## monoclinic Cu1 F6 Sn1 (C2/c)
r²SCAN results
mean onsite force constant of the copper atoms: 216 N/m
mean onsite force constant of the tin atoms: 540 N/m
mean onsite force constant of the fluorine atoms: 137 N/m